DFT results

Within RPBE//rev-vdW-DF2, the loss of one H atom from adsorbed CHCHCHCHCHO to the Rh(111) surface, leaving CHCHCHCHCO* and H* is found to have an activation barrier from the adsorbed reactant of 0.35 eV.